Compound	Symmetry	System	Method	Remark	Result	experimental value
MnCu2Sb	Fm-3m, No. 225	-	DFT (PBEsol)	-	lowest Γ-point phonon frequency excluding acoustic modes (imaginary reported as negative) 115.5 1/cm	-
Ga5SbAs4	I-4m2, No. 119	-	r2SCAN meta-GGA	-	directionally averaged hole effective mass (harmonic mean) 0.097 mₑ	-
Sc3Ag2Zn	P4/mmm, No. 123	-	MS-PBEl	-	calculated band-gap energy 0.00 eV	-
c-BN	-	strained +1.5% in shear between [110] and [001]	sX-LDA	-	calculated band-gap energy 5.49 eV	unstrained BN (cubic, F-43m): band gap 6.36 eV (indirect)
Mg3TiRh4	P4/mmm, No. 123	-	MS1	-	average volume per atom 14.6 Å³ per atom	-
CaMgS2	P4/mmm, No. 123	ε_biax = +2.4% in the (001) plane	HSE06 hybrid DFT	-	calculated band-gap energy 3.06 eV	-
ScAlWO6	P-31c, No. 163	-	r2SCAN meta-GGA	without LO-TO splitting	highest optical phonon frequency at Γ 829 1/cm	-
Al2GaB2P5	Cm, No. 8	-	DFT-LDA	-	average volume per atom 16.1 Å³ per atom	-
cubic MgZrF6	-	-	DFT (PBEsol)	-	G_VRH 36.98 GPa; isotropic Young's modulus in the Voigt–Reuss–Hill (VRH) scheme 95.67 GPa; single-crystal elastic constant C11 190.2 GPa; single-crystal elastic constant C12 20.75 GPa; single-crystal elastic constant C44 19.61 GPa	-
CsLiO	P4/nmm, No. 129	-	TPSS	doubtful: it relaxed to a cell whose proportions differ from the given one's by over 8%	enthalpy of formation -1.41 eV per atom	-
MgWS4	P2/c, No. 13	(100) biaxial strain, ε_∥ = -4.5%, ε_⊥ = 0	HSE06 hybrid DFT	-	calculated band-gap energy 0.38 eV	-
In2Ga2S3Se	Cm	-	r2SCAN+D3(BJ)	-	unit cell dimension a 16.27 Å; lattice parameter b 3.758 Å; unit-cell parameter c 6.529 Å; calculated density 4.566 g/cm³; mean distance to the closest neighbouring atom 2.386 Å; ∠(a, c) of the conventional cell 97.56 deg	-